First-principles data

crystal & space group & theory & result \\
\hline
In3SeS3 & R-3m & r2SCAN+rVV10 & K$_0$ 68 GPa \\
Cu2In2O5 & Pna21 & r2SCAN+U & net magnetization 0.00 μB/atom \\